Computed values

Q: What does r2SCAN meta-GGA give for Al₄CoZr (Pmma)?
A: The Zr 4d orbital occupancy per atom is 3.2, the barycentre of the filled part of the Zr 4d band referenced to the Fermi energy is -2.29 eV, the Co 3d orbital occupancy per atom is 8.1, the barycentre of the filled part of the Co 3d band referenced to the Fermi energy is -2.18 eV, the Al 3p orbital occupancy per atom is 2.2 and the barycentre of the filled part of the Al 3p band referenced to the Fermi energy is -4.05 eV.

Q: What does r2SCAN meta-GGA give for Ru₄SrP₃ (P4/mmm)?
A: The Ru 4d orbital occupancy per atom is 7.5, the barycentre of the filled part of the Ru 4d band referenced to the Fermi energy is -2.66 eV, the P 3p orbital occupancy per atom is 3.5 and the barycentre of the filled part of the P 3p band referenced to the Fermi energy is -4.78 eV.

Task: estimate the r2SCAN meta-GGA result for Ba2Au6ZnSi (Fm-3m).
Answer: Si 3p orbital occupancy per atom 3.4 and barycentre of the filled part of the Si 3p band referenced to the Fermi energy -4.07 eV

Q: What does r²SCAN+rVV10 give for CH₆CaN₂O₁₀Re₂ (P1̄)?
A: The N 2p orbital occupancy per atom is 4.2, the centre of gravity of the occupied N 2p states with respect to the top of the valence band is -4.59 eV, the H 1s orbital occupancy per atom is 0.4 and the centre of gravity of the occupied H 1s states with respect to the top of the valence band is -6.94 eV.

Task: estimate the r²SCAN+rVV10 result for C2H6N4NaO4P (C2/c).
Answer: N 2p orbital occupancy per atom 4.2, centre of gravity of the occupied N 2p states with respect to the top of the valence band -4.86 eV, H 1s orbital occupancy per atom 0.5 and centre of gravity of the occupied H 1s states with respect to the top of the valence band -7.29 eV

Q: What does r2SCAN meta-GGA give for Ag₄O₂N₂S (Pna2₁)?
A: The Ag 4d orbital occupancy per atom is 9.8, the centre of gravity of the occupied Ag 4d states with respect to the top of the valence band is -3.67 eV, the O 2p orbital occupancy per atom is 4.9, the centre of gravity of the occupied O 2p states with respect to the top of the valence band is -4.85 eV, the N 2p orbital occupancy per atom is 4.3 and the centre of gravity of the occupied N 2p states with respect to the top of the valence band is -4.49 eV.

Task: estimate the r2SCAN meta-GGA result for Zn₅AuLa₂ (Cmcm).
Answer: Zn 3d orbital occupancy per atom 10 and barycentre of the filled part of the Zn 3d band referenced to the Fermi energy -7.36 eV

Q: What does r2SCAN meta-GGA give for RuCoW (Ima2)?
A: The W 5d orbital occupancy per atom is 4.9, the barycentre of the filled part of the W 5d band referenced to the Fermi energy is -3.25 eV, the Co 3d orbital occupancy per atom is 7.8, the barycentre of the filled part of the Co 3d band referenced to the Fermi energy is -2.54 eV, the Ru 4d orbital occupancy per atom is 7.3 and the barycentre of the filled part of the Ru 4d band referenced to the Fermi energy is -3.07 eV.

Q: What does r²SCAN+rVV10 give for C₂₀H₂₄Cl₄N₆Zn₂ (P1̄)?
A: The C 2p orbital occupancy per atom is 2.8, the centre of gravity of the occupied C 2p states with respect to the top of the valence band is -4.47 eV, the Cl 3p orbital occupancy per atom is 5.7 and the centre of gravity of the occupied Cl 3p states with respect to the top of the valence band is -0.77 eV.

Q: What does r2SCAN meta-GGA give for Cs2(AsF6)Cl (R-3m)?
A: The Cs 5p orbital occupancy per atom is 6.0, the centre of gravity of the occupied Cs 5p states with respect to the top of the valence band is -6.21 eV, the As 4s orbital occupancy per atom is 0.6, the centre of gravity of the occupied As 4s states with respect to the top of the valence band is -11.00 eV, the As 4p orbital occupancy per atom is 0.9 and the centre of gravity of the occupied As 4p states with respect to the top of the valence band is -7.24 eV.

Q: What does r²SCAN+rVV10 give for C₁₃H₁₁N₃O₅ (P2₁)?
A: The C 2p orbital occupancy per atom is 2.6, the centre of gravity of the occupied C 2p states with respect to the top of the valence band is -4.93 eV, the H 1s orbital occupancy per atom is 0.6, the centre of gravity of the occupied H 1s states with respect to the top of the valence band is -5.51 eV, the O 2p orbital occupancy per atom is 4.4 and the centre of gravity of the occupied O 2p states with respect to the top of the valence band is -4.13 eV.

Q: What does r2SCAN meta-GGA give for AuNb₃Ti₃ (P1̄)?
A: The Ti 3d orbital occupancy per atom is 2.8, the barycentre of the filled part of the Ti 3d band referenced to the Fermi energy is -1.29 eV, the Nb 4d orbital occupancy per atom is 4.4, the barycentre of the filled part of the Nb 4d band referenced to the Fermi energy is -1.68 eV, the Au 5d orbital occupancy per atom is 9.4 and the barycentre of the filled part of the Au 5d band referenced to the Fermi energy is -5.47 eV.

Task: estimate the r2SCAN meta-GGA result for potassium trifluorostannate(II) (P1̄).
Answer: F 2p orbital occupancy per atom 5.7 and centre of gravity of the occupied F 2p states with respect to the top of the valence band -3.85 eV

Task: estimate the r2SCAN meta-GGA result for Fe₃Lu₂Si₅ (P4/mnc).
Answer: Si 3p orbital occupancy per atom 2.8 and barycentre of the filled part of the Si 3p band referenced to the Fermi energy -4.22 eV

Q: What does r2SCAN meta-GGA give for Y2Co4AlGe3 (P-4m2)?
A: The Ge 4s orbital occupancy per atom is 1.4, the barycentre of the filled part of the Ge 4s band referenced to the Fermi energy is -9.27 eV, the Ge 4p orbital occupancy per atom is 3.1 and the barycentre of the filled part of the Ge 4p band referenced to the Fermi energy is -3.46 eV.

Q: What does r²SCAN+rVV10 give for SrLiRbCl₄ (P2₁/m)?
A: The Rb 4p orbital occupancy per atom is 6.0, the centre of gravity of the occupied Rb 4p states with respect to the top of the valence band is -8.58 eV, the Cl 3p orbital occupancy per atom is 5.8 and the centre of gravity of the occupied Cl 3p states with respect to the top of the valence band is -1.17 eV.

Task: estimate the r2SCAN meta-GGA result for Au2Zn2Sn (P4/mbm).
Answer: Sn 5p orbital occupancy per atom 2.8 and barycentre of the filled part of the Sn 5p band referenced to the Fermi energy -3.84 eV

Q: What does r2SCAN meta-GGA give for Ta2Co3Ga (P63/mmc)?
A: The Ta 5d orbital occupancy per atom is 4.1, the barycentre of the filled part of the Ta 5d band referenced to the Fermi energy is -2.25 eV, the Co 3d orbital occupancy per atom is 7.7, the barycentre of the filled part of the Co 3d band referenced to the Fermi energy is -2.93 eV, the Ga 4s orbital occupancy per atom is 1.2 and the barycentre of the filled part of the Ga 4s band referenced to the Fermi energy is -7.77 eV.

Task: estimate the r²SCAN+rVV10 result for BaHoAgSe3 (Cmcm).
Answer: Ag 4d orbital occupancy per atom 9.8, centre of gravity of the occupied Ag 4d states with respect to the top of the valence band -4.05 eV, Ba 5p orbital occupancy per atom 6.0, centre of gravity of the occupied Ba 5p states with respect to the top of the valence band -12.92 eV, Ho 5d orbital occupancy per atom 1.9 and Se 4p orbital occupancy per atom 5.0

Q: What does r2SCAN meta-GGA give for Cu2NiSi (P4/mmm)?
A: The Cu 3d orbital occupancy per atom is 9.7, the barycentre of the filled part of the Cu 3d band referenced to the Fermi energy is -3.68 eV, the Ni 3d orbital occupancy per atom is 8.9, the barycentre of the filled part of the Ni 3d band referenced to the Fermi energy is -2.13 eV, the Si 3p orbital occupancy per atom is 3.2 and the barycentre of the filled part of the Si 3p band referenced to the Fermi energy is -4.81 eV.

Q: What does r2SCAN meta-GGA give for Ga₄Ca₃Ge₂ (P6̄2m)?
A: The Ge 4p orbital occupancy per atom is 3.5 and the barycentre of the filled part of the Ge 4p band referenced to the Fermi energy is -2.47 eV.

Task: estimate the r2SCAN meta-GGA result for Pt₂Co₇La₃ (R3̄m).
Answer: Pt 5d orbital occupancy per atom 9.0 and barycentre of the filled part of the Pt 5d band referenced to the Fermi energy -3.43 eV

Q: What does r2SCAN meta-GGA give for SnPt₂Ni₂Si (P4mm)?
A: The Sn 5p orbital occupancy per atom is 2.9, the barycentre of the filled part of the Sn 5p band referenced to the Fermi energy is -4.74 eV, the Si 3p orbital occupancy per atom is 2.9 and the barycentre of the filled part of the Si 3p band referenced to the Fermi energy is -5.47 eV.

Q: What does r2SCAN meta-GGA give for ScMgAuAl (F-43m)?
A: The Sc 3d orbital occupancy per atom is 2.1, the barycentre of the filled part of the Sc 3d band referenced to the Fermi energy is -2.25 eV, the Au 5d orbital occupancy per atom is 9.6, the barycentre of the filled part of the Au 5d band referenced to the Fermi energy is -5.32 eV, the Al 3p orbital occupancy per atom is 2.9 and the barycentre of the filled part of the Al 3p band referenced to the Fermi energy is -2.80 eV.

Task: estimate the r²SCAN+U result for Cu₂La₂SrO₆ (I4/mmm).
Answer: O 2p orbital occupancy per atom 5.0 and centre of gravity of the occupied O 2p states with respect to the top of the valence band -2.34 eV

Q: What does r2SCAN meta-GGA give for MgY₂GeC (P4/mmm)?
A: The Y 4d orbital occupancy per atom is 2.0, the Ge 4s orbital occupancy per atom is 1.5, the barycentre of the filled part of the Ge 4s band referenced to the Fermi energy is -8.16 eV, the Ge 4p orbital occupancy per atom is 3.4, the barycentre of the filled part of the Ge 4p band referenced to the Fermi energy is -1.93 eV and the C 2p orbital occupancy per atom is 3.7.

Task: estimate the r2SCAN meta-GGA result for Cu₄EuP₃ (P4/mmm).
Answer: Eu 5d orbital occupancy per atom 2.1, Eu 4f orbital occupancy per atom 6.8, barycentre of the filled part of the Eu 4f band referenced to the Fermi energy -0.49 eV, Cu 3d orbital occupancy per atom 9.7, barycentre of the filled part of the Cu 3d band referenced to the Fermi energy -3.54 eV and P 3p orbital occupancy per atom 4.0

Q: What does r²SCAN+rVV10 give for Cs₆H₅I (C2/m)?
A: The Cs 5p orbital occupancy per atom is 6.0, the centre of gravity of the occupied Cs 5p states with respect to the top of the valence band is -8.29 eV, the H 1s orbital occupancy per atom is 1.6, the centre of gravity of the occupied H 1s states with respect to the top of the valence band is -0.35 eV, the I 5p orbital occupancy per atom is 5.7 and the centre of gravity of the occupied I 5p states with respect to the top of the valence band is -2.02 eV.

Task: estimate the r²SCAN+rVV10 result for C14H18Cl2N2Pd (P-1).
Answer: N 2p orbital occupancy per atom 3.6, centre of gravity of the occupied N 2p states with respect to the top of the valence band -5.26 eV, H 1s orbital occupancy per atom 0.7, centre of gravity of the occupied H 1s states with respect to the top of the valence band -5.21 eV, Pd 4d orbital occupancy per atom 8.7 and centre of gravity of the occupied Pd 4d states with respect to the top of the valence band -1.41 eV

Q: What does r2SCAN meta-GGA give for SrV2O6 (C2/m)?
A: The V 3d orbital occupancy per atom is 2.9, the centre of gravity of the occupied V 3d states with respect to the top of the valence band is -2.83 eV, the O 2p orbital occupancy per atom is 4.8 and the centre of gravity of the occupied O 2p states with respect to the top of the valence band is -1.81 eV.

Task: estimate the r2SCAN meta-GGA result for Al₂Ir₂CoFeHf₂ (P4̄m2).
Answer: Ir 5d orbital occupancy per atom 8.0, barycentre of the filled part of the Ir 5d band referenced to the Fermi energy -3.67 eV, Al 3p orbital occupancy per atom 2.4 and barycentre of the filled part of the Al 3p band referenced to the Fermi energy -3.87 eV

Q: What does r²SCAN+rVV10 give for MgRb₄Cl₆ (R3̄c)?
A: The Rb 4p orbital occupancy per atom is 6.0, the centre of gravity of the occupied Rb 4p states with respect to the top of the valence band is -8.34 eV, the Cl 3p orbital occupancy per atom is 5.8 and the centre of gravity of the occupied Cl 3p states with respect to the top of the valence band is -0.78 eV.